rhombohedral Sb<sub>2</sub>Se<sub>2</sub>Te (space group #160), +1% biaxial strain in the (0001) plane / PBE+D3(BJ) / strain energy: 1.405 meV atom⁻¹ / mean biaxial stress (tension positive): 0.821 GPa
Y2Zn17 (space group R-3m), +2.4% uniaxial strain along [0001], other dimensions held / PET-OMat-S (machine-learned potential) / strain energy: 3.925 meV atom⁻¹ / applied uniaxial stress (σ > 0 for tension): 3.122 GPa